Calculated properties

Within SevenNet-l3i5 (machine-learned potential), RbKTl2Au4Te4 (C2/m) is found to have a formation enthalpy of -0.5 eV/atom.
Within DFT-LDA, monoclinic BaHfAs2O8 (No. 12) (remark: doubtful: it includes the strain energy of another functional's geometry) is found to have a formation enthalpy of -2.5 eV/atom.
Within r2SCAN meta-GGA, monoclinic Ba2LaLuPd4P4 (No. 12) is found to have a formation enthalpy of -1.2 eV/atom.
orthorhombic BaSnZnSb2 (No. 36) was studied in HSE06 hybrid DFT, where its formation enthalpy equals -0.5 eV/atom.
Within PET-OMat-S (machine-learned potential), hexagonal BaCuSi (No. 187) is found to have a formation enthalpy of -0.2 eV/atom.
tetragonal CaAl2Te4 (No. 125) was studied in optPBE-vdW, where its formation enthalpy equals -0.8 eV/atom.
Within AM05, NbCu (P4/mmm) is found to have a formation enthalpy of 0.1 eV/atom.
Ga7P2As2Sb3 (R3m) was studied in r2SCAN+D3(BJ)-ATM, where its formation enthalpy equals -0.3 eV/atom.
Within r2SCAN meta-GGA, trigonal SrFeIrSe6 (No. 149) (remark: doubtful) is found to have a formation enthalpy of -0.5 eV/atom.
Within HSE06 hybrid DFT, tetragonal Y4Sn2N (No. 139) (remark: doubtful: it includes the strain energy of another functional's geometry) is found to have a formation enthalpy of -1.1 eV/atom.
triclinic Cu3AgSi2Se6 (No. 1) was studied in r2SCAN meta-GGA, where its formation enthalpy equals -0.3 eV/atom.
tetragonal InB3As2Sb2 (No. 115) was studied in MS0, where its formation enthalpy equals 0.3 eV/atom.